DFT (r2SCAN) run on A15 V₃Ir (#223), neutral Ir vacancy, Ir-rich chemical potentials finished: formation energy of the unrelaxed defect = 5.81 eV, change in net magnetisation = 0.0 μ_B
DFT (r2SCAN) run on Ti6O (P-31c), neutral O vacancy, O-rich finished: formation energy of the unrelaxed defect = 6.49 eV, change in net magnetisation = 0.0 μ_B
DFT (r2SCAN) run on In2O3 (Pbca), neutral O vacancy, site 8c at 0.21 0.52 0.88, O-rich finished: formation energy of the unrelaxed defect = 4.18 eV, change in net magnetisation = 0.0 μ_B
DFT (r2SCAN) run on Y2Ni3Si5 (Ibam), neutral Y vacancy, Y-rich finished: formation energy of the unrelaxed defect = 4.42 eV, change in net magnetisation = 0.0 μ_B
r2SCAN+rVV10 run on K₆NbAs₃O (#198), neutral K vacancy, 4a site (0.06, 0.06, 0.06), K-rich conditions finished: formation energy of the unrelaxed defect = 1.82 eV, change in net magnetisation = 1 μ_B
r2SCAN+rVV10 run on Th8Tc3Te4S (R-3m), neutral Te vacancy, site 9e at 0.5 0 0, Te-rich finished: formation energy of the unrelaxed defect = 3.74 eV, change in net magnetisation = 0.0 μ_B
r2SCAN+rVV10 run on ordered Sn₀.₅Ge₀.₅Te (#160), neutral Sn vacancy, Sn-rich chemical potentials finished: formation energy of the unrelaxed defect = 0.32 eV, change in net magnetisation = 0.0 μ_B
r2SCAN+rVV10 run on ZnMoTeO6 (P21212), neutral Zn vacancy, Zn-rich finished: formation energy of the unrelaxed defect = 7.61 eV, change in net magnetisation = 2 μ_B
DFT (r2SCAN) run on Y₃Ag₃Ga₈ (#71), neutral Y vacancy, Wyckoff position 4i (0, 0, 0.3), Y-rich limit finished: formation energy of the unrelaxed defect = 2.66 eV, change in net magnetisation = 0.0 μ_B
DFT (r2SCAN) run on MnPd12Ag3 (P4/mmm), neutral Mn vacancy, Mn-rich finished: formation energy of the unrelaxed defect = 2.85 eV, change in net magnetisation = -4.1 μ_B
DFT (r2SCAN) run on β-quartz-type AlPO₄, neutral O vacancy, O-rich chemical potentials finished: formation energy of the unrelaxed defect = 6.06 eV, change in net magnetisation = 0.0 μ_B
DFT (r2SCAN) run on skutterudite NdOs₄Sb₁₂, neutral Os vacancy, Os-rich chemical potentials finished: formation energy of the unrelaxed defect = 1.45 eV, change in net magnetisation with 4f moments omitted = 0.0 μ_B
DFT (r2SCAN) run on Y₁₀NiAl₃ (#194), neutral Ni vacancy, Ni-rich chemical potentials finished: formation energy of the unrelaxed defect = 1.56 eV, change in net magnetisation = 1.9 μ_B
DFT (r2SCAN) run on NbSiSb (P4/nmm), neutral Nb vacancy, Nb-rich finished: formation energy of the unrelaxed defect = 3.22 eV, change in net magnetisation = 0.0 μ_B
DFT (r2SCAN) run on CdO (Fm-3m), neutral Cd vacancy, Cd-rich finished: formation energy of the unrelaxed defect = 5.42 eV
DFT (r2SCAN) run on Mg₃NF₃ (#221), neutral N vacancy, N-rich chemical potentials finished: formation energy of the unrelaxed defect = 6.91 eV
DFT (r2SCAN) run on ordered NiGe₀.₂₅Si₀.₇₅ (#11), neutral Ni vacancy, Wyckoff position 2e at (0.01, 0.25, 0.59), Ni-rich limit finished: formation energy of the unrelaxed defect = 2.02 eV, change in net magnetisation = 0.0 μ_B
r2SCAN+rVV10 run on WSeS (P-3m1), neutral S vacancy, S-rich finished: formation energy of the unrelaxed defect = 3.69 eV, change in net magnetisation = 0.0 μ_B
DFT (r2SCAN) run on Sr₃ZnPtO₆ (#167), neutral Sr vacancy, Sr-rich chemical potentials finished: formation energy of the unrelaxed defect = 8.81 eV, change in net magnetisation = 0.0 μ_B
DFT (r2SCAN) run on Zr4AgC3 (P63/mmc), neutral Ag vacancy, Ag-rich finished: formation energy of the unrelaxed defect = 1.07 eV, change in net magnetisation = -1.8 μ_B
DFT (r2SCAN) run on trirutile ZnTa₂O₆, neutral Zn vacancy, Zn-rich chemical potentials finished: formation energy of the unrelaxed defect = 7.37 eV, change in net magnetisation = 0.0 μ_B
DFT (r2SCAN) run on Fe2AlGe (Fm-3m), neutral Fe vacancy, Fe-rich finished: formation energy of the unrelaxed defect = -0.10 eV, change in net magnetisation = 1.3 μ_B
DFT (r2SCAN) run on RbBF₄ (#62), neutral Rb vacancy, Rb-rich chemical potentials finished: formation energy of the unrelaxed defect = 8.54 eV, change in net magnetisation = 1 μ_B
DFT (r2SCAN) run on ferroelectric Sn₂P₂S₆, neutral P vacancy, 2a site (0.33, 0.14, 0.77), P-rich conditions finished: formation energy of the unrelaxed defect = 6.62 eV, change in net magnetisation = 1 μ_B